DFT results

## slab model of the tetragonal Hf0.5Zr0.5O2 (101) surface (P42/nmc, free-standing, 5 cation layers), indexed on a 3.6 × 3.6 × 5.2 Å cell, Hf and Zr in alternate planes, with 1 × (O replaced by 2 Cl) on each face per 45 Å² cell
r²SCAN+rVV10 results
remark: not checked against measurements
mean bond length in cation layer 1 (counted from the surface, mean of both faces): 2.171 Å
mean bond length in cation layer 2 (counted from the surface, mean of both faces): 2.152 Å
mean bond length in cation layer 3 (counted from the surface, mean of both faces): 2.156 Å

## freestanding GaN thin film with (0001) orientation and 2 cation layers derived from the wurtzite structure (P63mc), 2×2 cell, with 3 × (OH⁻ added on the positive face and H⁺ added on the negative face) per 35 Å² cell
r²SCAN+rVV10 results
remark: not checked against measurements
mean bond length in cation layer 1 (counted from the polarization's positive face): 1.942 Å
mean bond length in cation layer 2 (counted from the polarization's positive face): 1.940 Å

## a free-standing (10-10) film of 6 cation layers cut from wurtzite (P63mc) AlN, 3×2 cell, bare
r²SCAN+rVV10 results
remark: not checked against measurements
mean bond length in cation layer 1 (counted from the surface, mean of both faces): 1.840 Å
mean bond length in cation layer 2 (counted from the surface, mean of both faces): 1.888 Å
mean bond length in cation layer 3 (counted from the surface, mean of both faces): 1.887 Å

## freestanding HfO2 membrane with (011) faces and 8 cation layers, derived from the polar oIII polymorph (Pca2_1), polar axis c, in-plane lattice relaxed, with areas as cut, bare, faces named by its polarization as cut
r²SCAN+rVV10 results
remark: not checked against measurements; the film left that phase as it relaxed, and what it became depends on the search
mean bond length in cation layer 1 (counted from the polarization's positive face): 2.100 Å
mean bond length in cation layer 2 (counted from the polarization's positive face): 2.128 Å
mean bond length in cation layer 3 (counted from the polarization's positive face): 2.114 Å
mean bond length in cation layer 4 (counted from the polarization's positive face): 2.118 Å
mean bond length in cation layer 5 (counted from the polarization's positive face): 2.118 Å
mean bond length in cation layer 6 (counted from the polarization's positive face): 2.114 Å

## freestanding ZrO2 membrane with (001) faces and 6 cation layers, derived from the polar oIII polymorph (Pca2_1), polar axis c, with 1 HF taken up on each face per 27 Å² cell, faces named by its polarization as cut
r²SCAN+rVV10 results
remark: not checked against measurements; the film left that phase as it relaxed, and what it became depends on the search
mean bond length in cation layer 1 (counted from the polarization's positive face): 2.107 Å
mean bond length in cation layer 2 (counted from the polarization's positive face): 2.140 Å
mean bond length in cation layer 3 (counted from the polarization's positive face): 2.141 Å
mean bond length in cation layer 4 (counted from the polarization's positive face): 2.141 Å
mean bond length in cation layer 5 (counted from the polarization's positive face): 2.138 Å
mean bond length in cation layer 6 (counted from the polarization's positive face): 2.112 Å

## isolated Al2O3(001) slab of 2 cation layers built from the θ phase (C2/m), indexed on a 11.8 × 2.9 × 5.6 Å cell, bare
r²SCAN+rVV10 results
remark: not checked against measurements; the film left that phase as it relaxed, and what it became depends on the search
mean bond length in cation layer 1 (counted from the surface, mean of both faces): 1.776 Å

## free-standing (112)-oriented anatase TiO2 film (I41/amd, 6 cation layers thick), with 1 × (3 O replaced by 2 N) on each face per 29 Å² cell
r²SCAN+rVV10 results
remark: not checked against measurements
mean bond length in cation layer 1 (counted from the surface, mean of both faces): 1.913 Å
mean bond length in cation layer 2 (counted from the surface, mean of both faces): 2.000 Å
mean bond length in cation layer 3 (counted from the surface, mean of both faces): 1.950 Å

## freestanding ZnO thin film with (10-10) orientation and 6 cation layers derived from the wurtzite structure (P63mc), bare
r²SCAN+rVV10 results
remark: not checked against measurements
mean bond length in cation layer 1 (counted from the surface, mean of both faces): 1.923 Å
mean bond length in cation layer 2 (counted from the surface, mean of both faces): 1.969 Å
mean bond length in cation layer 3 (counted from the surface, mean of both faces): 1.969 Å